Computed values

formula & system & theory & remark & isotropic ¹¹⁵In hyperfine coupling [MHz] & principal ¹¹⁵In hyperfine value (smallest in size) [MHz] & principal ¹¹⁵In hyperfine value (middle in size) [MHz] & principal ¹¹⁵In hyperfine value (largest in size) [MHz] \\
\hline
InGaZnO$_4$ in a low-density amorphous state at 4.75 g/cm³ & In atom (neighbours O at 2.06, 2.07, 2.18, 2.22 and 2.27 Å; nearest metal Ga at 3.07 Å; 5.11 Å from the defect) at an O vacancy (charge +1; the missing O was bonded to 1 In, 2 Ga and 1 Zn; nearest metals Ga at 1.9 Å, Ga at 2.1 Å, In at 2.3 Å, Zn at 2.5 Å and Ga at 2.9 Å) & LAK on r2SCAN geometries & not checked against measurements; a learned potential made the glass; the isotropic part lacks core polarization; this form is never the stable one in HSE06 & 133 & 131 & 131 & 138 \\